First-principles data

| compound | case | theory | remark | segregation energy from the film's middle (negative if favorable) [eV per Hf] |
|---|---|---|---|---|
| m-ZrO₂ (-111) slab in vacuum (P21/c, 6 cation layers) | bare surfaces, 1 Hf at Zr sites per 44 Å² cell, dopants in the cation layer just below the surface | LDA on r²SCAN+rVV10 geometries | the same calculation in r2SCAN+rVV10 missed its lab check | -0.008 |